Simulation summary

With r²SCAN molecular dynamics, we obtain for a recoiling C atom in carbon (C) (space group Fd$\bar{3}$m) (single 46.9 eV recoil along [0.69 1 -0.38] in a 184-atom cell at 0 K, 4-fold C coordination, launched 54° from the vector to a bonded neighbour, initial line of flight passing 0.8 Å from the C atom 4.3 Å ahead) a final number of carbon vacancies (V_C) of 1, a total number of atoms left in interstitial, off-lattice or antisite positions of 2, a N$_{repl}$ (same-species replacements) of 0.00 and a final PKA displacement of 3.8 Å. With r²SCAN molecular dynamics, we obtain for a recoiling Si atom in SiC (space group P63mc) (4H polytype, on one of the polytype's inequivalent sites, bonded to 4 C, 192-atom cell at 0 K, kicked along [0.83 -1 0.17 -0.06], 51° from pointing at a bonded neighbour, on a line that passes 0.6 Å from the C atom 3.6 Å ahead, one trajectory after a recoil of 51.4 eV) a final number of carbon vacancies (V_C) of 1, a final number of silicon vacancies (V_Si) of 0.00, a total number of atoms left in interstitial, off-lattice or antisite positions of 2, a N$_{repl}$ (same-species replacements) of 2 and a final PKA displacement of 3.2 Å.